Computed values

Compound & Symmetry & System & Method & Remark & Result \\
\hline
monoclinic In2Si2O7 & C2/m & - & derived from a search for surface states (r2SCAN) & - & semilocal E_g(surface)/E_g(bulk) 82 % \\
RuZn3 & P63/mmc & (0001) surface & RPBE & - & sulfur adsorption energy calculated with the RPBE functional -0.94 eV \\
triclinic TcTe7S4O27F & P1 & - & r2SCAN+rVV10 & - & modulus of rigidity 19 GPa; Young's modulus (Y) 47 GPa \\
Lu4Si6P3N17 & Cm & - & DFT-r2SCAN & - & volume per atom 12.1 Å3/atom \\
MgHfGe3O9 & P-1 & - & DFT-r2SCAN & - & modulus of rigidity 101 GPa; Young's modulus (Y) 262 GPa \\
rhombohedral HfZrN2Cl2 & R3m & substitutional carbon on the nitrogen site (CN) & the study of a defect (r2SCAN+rVV10, against HSE06's band edges) & - & defect formation energy E_f (E_F at midgap, most favorable chemical potentials) 2.06 eV \\
trigonal HfMo3O8 & P3m1 & - & the study of doping limits (r2SCAN, against HSE06's band edges) & - & VBM-referenced Fermi energy at the hole-doping limit 0.14 eV; E_C − E_F at the n-type doping limit -0.85 eV \\
Ba2TeSe5 & Pmmn & - & DFT-HSE06 & - & theoretical band gap 1.94 eV \\
Sc2O3 & R-3c & (01-12) surface & DFT-r2SCAN & - & surface energy 1.35 J/m2 \\
CaY15In15SiO48 & P1 & - & DFT-r2SCAN & - & theoretical band gap 3.44 eV \\
cubic NbFeSn & F-43m & elements: metals & DFT-r2SCAN & another defect is cheaper & minimum anti-site pair energy 2.56 eV \\
triclinic V5O9 & P-1 & - & DFT-r2SCAN & - & volume per atom 10.8 Å3/atom \\